DFT results

According to DFT-r2SCAN, La₂Au₃Ge (Pmm2) (remark: metallic, and in good metals electrons carry most of the heat) has a B/G ratio of 3.15, a longitudinal wave velocity of 3.33 km/s, a transverse sound velocity of 1.57 km/s, a Debye-averaged speed of sound of 1.77 km/s, a Debye temperature of 182 K and a minimal lattice thermal conductivity (k_min) of 0.43 W m⁻¹ K⁻¹.

At the r2SCAN+rVV10 level, Y3AlTe6 (Cmc21) shows a B/G ratio of 2.06, a longitudinal wave velocity of 3.71 km/s, a transverse sound velocity of 2.01 km/s, a Debye-averaged speed of sound of 2.25 km/s, a Debye temperature of 210 K and a minimal lattice thermal conductivity (k_min) of 0.43 W m⁻¹ K⁻¹.

According to r2SCAN+U, SrNi₂F₈ (C2) has a B/G ratio of 1.70, a longitudinal wave velocity of 4.52 km/s, a transverse sound velocity of 2.60 km/s, a Debye-averaged speed of sound of 2.88 km/s, a Debye temperature of 367 K and a minimal lattice thermal conductivity (k_min) of 0.99 W m⁻¹ K⁻¹.

At the r2SCAN+U level, KFeMo₂O₈ (C2/c) shows a B/G ratio of 2.11, a longitudinal wave velocity of 3.60 km/s, a transverse sound velocity of 1.94 km/s, a Debye-averaged speed of sound of 2.16 km/s, a Debye temperature of 253 K and a minimal lattice thermal conductivity (k_min) of 0.64 W m⁻¹ K⁻¹.

At the r2SCAN+rVV10 level, BaGa₂Te₂Se₂ (Cccm) shows a B/G ratio of 1.71, a longitudinal wave velocity of 3.17 km/s, a transverse sound velocity of 1.82 km/s, a Debye-averaged speed of sound of 2.02 km/s, a Debye temperature of 189 K and a minimal lattice thermal conductivity (k_min) of 0.37 W m⁻¹ K⁻¹.

According to DFT-r2SCAN, W₄MoCr (P4/mmm) (remark: metallic, and in good metals electrons carry most of the heat) has a B/G ratio of 2.12, a longitudinal wave velocity of 5.53 km/s, a transverse sound velocity of 2.98 km/s, a Debye-averaged speed of sound of 3.32 km/s, a Debye temperature of 400 K and a minimal lattice thermal conductivity (k_min) of 1.0 W m⁻¹ K⁻¹.

At the DFT-r2SCAN level, Bi₂₅O₃₈ (P1) shows a B/G ratio of 1.44, a longitudinal wave velocity of 2.98 km/s, a transverse sound velocity of 1.79 km/s, a Debye-averaged speed of sound of 1.98 km/s, a Debye temperature of 227 K and a minimal lattice thermal conductivity (k_min) of 0.54 W m⁻¹ K⁻¹.

At the r2SCAN+U level, NiAuO2 (P63/mmc) (remark: metallic, and in good metals electrons carry most of the heat) shows a B/G ratio of 3.44, a longitudinal wave velocity of 4.78 km/s, a transverse sound velocity of 2.19 km/s, a Debye-averaged speed of sound of 2.47 km/s, a Debye temperature of 325 K and a minimal lattice thermal conductivity (k_min) of 1.0 W m⁻¹ K⁻¹.

At the DFT-r2SCAN level, SrAgCrSe3 (P21/m) shows a B/G ratio of 2.29, a longitudinal wave velocity of 3.79 km/s, a transverse sound velocity of 1.99 km/s, a Debye-averaged speed of sound of 2.23 km/s, a Debye temperature of 234 K and a minimal lattice thermal conductivity (k_min) of 0.54 W m⁻¹ K⁻¹.

At the DFT-r2SCAN level, Cu₅ZnGa₂ (P4/mmm) (remark: metallic, and in good metals electrons carry most of the heat) shows a B/G ratio of 3.70, a longitudinal wave velocity of 4.68 km/s, a transverse sound velocity of 2.09 km/s, a Debye-averaged speed of sound of 2.35 km/s, a Debye temperature of 302 K and a minimal lattice thermal conductivity (k_min) of 0.92 W m⁻¹ K⁻¹.

According to DFT-r2SCAN, Fe₂Co₁₃ (P-1) (remark: metallic, and in good metals electrons carry most of the heat) has a B/G ratio of 2.54, a longitudinal wave velocity of 5.94 km/s, a transverse sound velocity of 3.02 km/s, a Debye-averaged speed of sound of 3.38 km/s, a Debye temperature of 453 K and a minimal lattice thermal conductivity (k_min) of 1.4 W m⁻¹ K⁻¹.

According to DFT-r2SCAN, AgTaWO6 (R3) has a B/G ratio of 5.25, a longitudinal wave velocity of 4.64 km/s, a transverse sound velocity of 1.81 km/s, a Debye-averaged speed of sound of 2.05 km/s, a Debye temperature of 260 K and a minimal lattice thermal conductivity (k_min) of 0.84 W m⁻¹ K⁻¹.